Within r2SCAN, LuCuO₂ [P6₃/mmc, hexagonal] is found to have a Debye-averaged speed of sound of 2.44 km/s, a longitudinal sound velocity along the fastest direction of 6.45 km/s, a min. single-crystal sound speed (all directions) of 1.41 km/s, a characteristic acoustic impedance of the polycrystalline material of 38.3 MRayl and a minimum lattice thermal conductivity at 300 K (Cahill model) of 0.80 W/(m·K).
CaCo5O10 [C2/c] was studied in r2SCAN+U, where its Debye-averaged speed of sound equals 3.01 km/s, its longitudinal sound velocity along the fastest direction equals 8.26 km/s, its min. single-crystal sound speed (all directions) equals 1.96 km/s, its characteristic acoustic impedance of the polycrystalline material equals 24.0 MRayl and its minimum lattice thermal conductivity at 300 K (Cahill model) equals 1.12 W/(m·K).
Within r2SCAN, LaScP₂O₂N₄ [C2/c, monoclinic] is found to have a Debye-averaged speed of sound of 4.99 km/s, a longitudinal sound velocity along the fastest direction of 9.26 km/s, a min. single-crystal sound speed (all directions) of 3.83 km/s, a characteristic acoustic impedance of the polycrystalline material of 37.0 MRayl and a minimum lattice thermal conductivity at 300 K (Cahill model) of 1.38 W/(m·K).
Within r2SCAN, ordered Ga₀.₂Al₀.₈N [R3m, rhombohedral] is found to have a Debye-averaged speed of sound of 6.25 km/s, a longitudinal sound velocity along the fastest direction of 10.88 km/s, a min. single-crystal sound speed (all directions) of 4.29 km/s, a characteristic acoustic impedance of the polycrystalline material of 38.3 MRayl and a minimum lattice thermal conductivity at 300 K (Cahill model) of 1.60 W/(m·K).
AgScS₂ [P3m1, trigonal] was studied in r2SCAN+rVV10, where its Debye-averaged speed of sound equals 2.16 km/s, its longitudinal sound velocity along the fastest direction equals 5.43 km/s, its min. single-crystal sound speed (all directions) equals 1.22 km/s, its characteristic acoustic impedance of the polycrystalline material equals 21.0 MRayl and its minimum lattice thermal conductivity at 300 K (Cahill model) equals 0.60 W/(m·K).
CoAl(BO3)2 [P2/c] was studied in r2SCAN, where its Debye-averaged speed of sound equals 6.62 km/s, its longitudinal sound velocity along the fastest direction equals 11.41 km/s, its min. single-crystal sound speed (all directions) equals 5.21 km/s, its characteristic acoustic impedance of the polycrystalline material equals 43.6 MRayl and its minimum lattice thermal conductivity at 300 K (Cahill model) equals 1.84 W/(m·K).
ScAlO₃ [Pbcn, orthorhombic] was studied in r2SCAN, where its Debye-averaged speed of sound equals 4.98 km/s, its longitudinal sound velocity along the fastest direction equals 8.82 km/s, its min. single-crystal sound speed (all directions) equals 3.85 km/s, its characteristic acoustic impedance of the polycrystalline material equals 27.8 MRayl and its minimum lattice thermal conductivity at 300 K (Cahill model) equals 1.37 W/(m·K).
Within r2SCAN, Y₂MnO₅ [C2/m, monoclinic] is found to have a Debye-averaged speed of sound of 3.97 km/s, a longitudinal sound velocity along the fastest direction of 7.81 km/s, a min. single-crystal sound speed (all directions) of 2.34 km/s, a characteristic acoustic impedance of the polycrystalline material of 34.9 MRayl and a minimum lattice thermal conductivity at 300 K (Cahill model) of 1.17 W/(m·K).
Within r2SCAN, ordered CdSe₀.₅S₀.₅ [P4̄m2, tetragonal] is found to have a Debye-averaged speed of sound of 1.96 km/s, a longitudinal sound velocity along the fastest direction of 4.12 km/s, a min. single-crystal sound speed (all directions) of 1.31 km/s, a characteristic acoustic impedance of the polycrystalline material of 19.9 MRayl and a minimum lattice thermal conductivity at 300 K (Cahill model) of 0.44 W/(m·K).
Within r2SCAN, SiB₄O₈ [C2, monoclinic] is found to have a Debye-averaged speed of sound of 7.18 km/s, a longitudinal sound velocity along the fastest direction of 12.32 km/s, a min. single-crystal sound speed (all directions) of 5.82 km/s, a characteristic acoustic impedance of the polycrystalline material of 29.6 MRayl and a minimum lattice thermal conductivity at 300 K (Cahill model) of 1.77 W/(m·K).
Within r2SCAN, Li₂Ca₈O₉ [R3̄m, rhombohedral] is found to have a Debye-averaged speed of sound of 5.50 km/s, a longitudinal sound velocity along the fastest direction of 8.31 km/s, a min. single-crystal sound speed (all directions) of 4.89 km/s, a characteristic acoustic impedance of the polycrystalline material of 26.7 MRayl and a minimum lattice thermal conductivity at 300 K (Cahill model) of 1.38 W/(m·K).
Zn2Be11S12 [C2] was studied in r2SCAN, where its Debye-averaged speed of sound equals 4.72 km/s, its longitudinal sound velocity along the fastest direction equals 8.54 km/s, its min. single-crystal sound speed (all directions) equals 3.79 km/s, its characteristic acoustic impedance of the polycrystalline material equals 19.7 MRayl and its minimum lattice thermal conductivity at 300 K (Cahill model) equals 1.17 W/(m·K).
Within r2SCAN, Al₄GeO₈ [P4̄m2, tetragonal] is found to have a Debye-averaged speed of sound of 6.13 km/s, a longitudinal sound velocity along the fastest direction of 9.73 km/s, a min. single-crystal sound speed (all directions) of 5.36 km/s, a characteristic acoustic impedance of the polycrystalline material of 40.3 MRayl and a minimum lattice thermal conductivity at 300 K (Cahill model) of 1.69 W/(m·K).
ordered Be₂PdSe₂.₅S₀.₅ [P4̄m2, tetragonal] was studied in r2SCAN, where its Debye-averaged speed of sound equals 2.72 km/s, its longitudinal sound velocity along the fastest direction equals 5.51 km/s, its min. single-crystal sound speed (all directions) equals 2.01 km/s, its characteristic acoustic impedance of the polycrystalline material equals 25.6 MRayl and its minimum lattice thermal conductivity at 300 K (Cahill model) equals 0.73 W/(m·K).
CdAl₂SiN₄ [Pmn2₁, orthorhombic] was studied in r2SCAN+rVV10, where its Debye-averaged speed of sound equals 5.44 km/s, its longitudinal sound velocity along the fastest direction equals 9.39 km/s, its min. single-crystal sound speed (all directions) equals 4.44 km/s, its characteristic acoustic impedance of the polycrystalline material equals 40.8 MRayl and its minimum lattice thermal conductivity at 300 K (Cahill model) equals 1.49 W/(m·K).
MgBe₂S₃ [Cmc2₁, orthorhombic] was studied in r2SCAN+rVV10, where its Debye-averaged speed of sound equals 4.80 km/s, its longitudinal sound velocity along the fastest direction equals 8.02 km/s, its min. single-crystal sound speed (all directions) equals 4.03 km/s, its characteristic acoustic impedance of the polycrystalline material equals 18.0 MRayl and its minimum lattice thermal conductivity at 300 K (Cahill model) equals 1.13 W/(m·K).
YScO₃ [P6₃cm, hexagonal] was studied in r2SCAN, where its Debye-averaged speed of sound equals 4.57 km/s, its longitudinal sound velocity along the fastest direction equals 7.87 km/s, its min. single-crystal sound speed (all directions) equals 3.73 km/s, its characteristic acoustic impedance of the polycrystalline material equals 34.5 MRayl and its minimum lattice thermal conductivity at 300 K (Cahill model) equals 1.24 W/(m·K).
Within r2SCAN+rVV10, zinc-blende AlP [F4̄3m, cubic] is found to have a Debye-averaged speed of sound of 5.14 km/s, a longitudinal sound velocity along the fastest direction of 8.76 km/s, a min. single-crystal sound speed (all directions) of 3.83 km/s, a characteristic acoustic impedance of the polycrystalline material of 19.4 MRayl and a minimum lattice thermal conductivity at 300 K (Cahill model) of 1.06 W/(m·K).
Within r2SCAN, KGeB₃ [R3̄m, rhombohedral] is found to have a Debye-averaged speed of sound of 5.10 km/s, a longitudinal sound velocity along the fastest direction of 8.22 km/s, a min. single-crystal sound speed (all directions) of 4.16 km/s, a characteristic acoustic impedance of the polycrystalline material of 26.4 MRayl and a minimum lattice thermal conductivity at 300 K (Cahill model) of 1.30 W/(m·K).
Al₂Si₂O₇ [P1̄, triclinic] was studied in r2SCAN, where its Debye-averaged speed of sound equals 5.79 km/s, its longitudinal sound velocity along the fastest direction equals 10.51 km/s, its min. single-crystal sound speed (all directions) equals 4.44 km/s, its characteristic acoustic impedance of the polycrystalline material equals 29.6 MRayl and its minimum lattice thermal conductivity at 300 K (Cahill model) equals 1.57 W/(m·K).
Within r2SCAN, BeGa₂GeN₄ [P4̄2m, tetragonal] is found to have a Debye-averaged speed of sound of 5.28 km/s, a longitudinal sound velocity along the fastest direction of 8.87 km/s, a min. single-crystal sound speed (all directions) of 3.81 km/s, a characteristic acoustic impedance of the polycrystalline material of 45.9 MRayl and a minimum lattice thermal conductivity at 300 K (Cahill model) of 1.52 W/(m·K).
Within r2SCAN+rVV10, CuCdMnPtO₆ [Pmma, orthorhombic] is found to have a Debye-averaged speed of sound of 3.25 km/s, a longitudinal sound velocity along the fastest direction of 7.06 km/s, a min. single-crystal sound speed (all directions) of 1.81 km/s, a characteristic acoustic impedance of the polycrystalline material of 49.4 MRayl and a minimum lattice thermal conductivity at 300 K (Cahill model) of 1.15 W/(m·K).
Lu₃HfPt₄Sn₄ [I4̄2m, tetragonal] was studied in r2SCAN (remark: metallic, and in good metals electrons carry most of the heat), where its Debye-averaged speed of sound equals 2.18 km/s, its longitudinal sound velocity along the fastest direction equals 3.92 km/s, its min. single-crystal sound speed (all directions) equals 1.90 km/s, its characteristic acoustic impedance of the polycrystalline material equals 46.3 MRayl and its minimum lattice thermal conductivity at 300 K (Cahill model) equals 0.52 W/(m·K).
Ba10HgPtV6O24 [P3] was studied in r2SCAN+U, where its Debye-averaged speed of sound equals 2.41 km/s, its longitudinal sound velocity along the fastest direction equals 4.53 km/s, its min. single-crystal sound speed (all directions) equals 2.03 km/s, its characteristic acoustic impedance of the polycrystalline material equals 21.7 MRayl and its minimum lattice thermal conductivity at 300 K (Cahill model) equals 0.64 W/(m·K).
CaFeN [P4/mmm, tetragonal] was studied in r2SCAN (remark: metallic, and in good metals electrons carry most of the heat), where its Debye-averaged speed of sound equals 4.16 km/s, its longitudinal sound velocity along the fastest direction equals 10.79 km/s, its min. single-crystal sound speed (all directions) equals 3.14 km/s, its characteristic acoustic impedance of the polycrystalline material equals 26.2 MRayl and its minimum lattice thermal conductivity at 300 K (Cahill model) equals 1.09 W/(m·K).
Ta₂V₄O₉ [P3̄c1, trigonal] was studied in r2SCAN, where its Debye-averaged speed of sound equals 3.46 km/s, its longitudinal sound velocity along the fastest direction equals 6.54 km/s, its min. single-crystal sound speed (all directions) equals 2.77 km/s, its characteristic acoustic impedance of the polycrystalline material equals 44.2 MRayl and its minimum lattice thermal conductivity at 300 K (Cahill model) equals 1.17 W/(m·K).
FeSbO4 [Cmmm] was studied in r2SCAN+U, where its Debye-averaged speed of sound equals 4.51 km/s, its longitudinal sound velocity along the fastest direction equals 9.10 km/s, its min. single-crystal sound speed (all directions) equals 2.74 km/s, its characteristic acoustic impedance of the polycrystalline material equals 45.3 MRayl and its minimum lattice thermal conductivity at 300 K (Cahill model) equals 1.37 W/(m·K).
Within r2SCAN, ZnBe₃Te₄ [P4̄3m, cubic] is found to have a Debye-averaged speed of sound of 2.92 km/s, a longitudinal sound velocity along the fastest direction of 4.75 km/s, a min. single-crystal sound speed (all directions) of 2.26 km/s, a characteristic acoustic impedance of the polycrystalline material of 23.4 MRayl and a minimum lattice thermal conductivity at 300 K (Cahill model) of 0.61 W/(m·K).
ScOF [P2₁/m, monoclinic] was studied in r2SCAN, where its Debye-averaged speed of sound equals 4.50 km/s, its longitudinal sound velocity along the fastest direction equals 8.69 km/s, its min. single-crystal sound speed (all directions) equals 2.74 km/s, its characteristic acoustic impedance of the polycrystalline material equals 29.5 MRayl and its minimum lattice thermal conductivity at 300 K (Cahill model) equals 1.34 W/(m·K).
Y₂Si₇O₂ [R3̄m, rhombohedral] was studied in r2SCAN, where its Debye-averaged speed of sound equals 4.86 km/s, its longitudinal sound velocity along the fastest direction equals 7.90 km/s, its min. single-crystal sound speed (all directions) equals 4.08 km/s, its characteristic acoustic impedance of the polycrystalline material equals 24.8 MRayl and its minimum lattice thermal conductivity at 300 K (Cahill model) equals 1.07 W/(m·K).
K₆NaCaSc(CN₂)₆ [R3m, rhombohedral] was studied in r2SCAN, where its Debye-averaged speed of sound equals 2.74 km/s, its longitudinal sound velocity along the fastest direction equals 6.35 km/s, its min. single-crystal sound speed (all directions) equals 1.73 km/s, its characteristic acoustic impedance of the polycrystalline material equals 12.5 MRayl and its minimum lattice thermal conductivity at 300 K (Cahill model) equals 0.84 W/(m·K).
Within r2SCAN, luzonite-type In₀.₂₅Ga₀.₇₅N is found to have a Debye-averaged speed of sound of 4.17 km/s, a longitudinal sound velocity along the fastest direction of 7.42 km/s, a min. single-crystal sound speed (all directions) of 2.93 km/s, a characteristic acoustic impedance of the polycrystalline material of 43.7 MRayl and a minimum lattice thermal conductivity at 300 K (Cahill model) of 1.22 W/(m·K).